Computed values

- BiPOS2 [P4/nmm, tetragonal]: SevenNet-0+D3(BJ) (machine-learned potential) atomic volume 18.8 Å³ per atom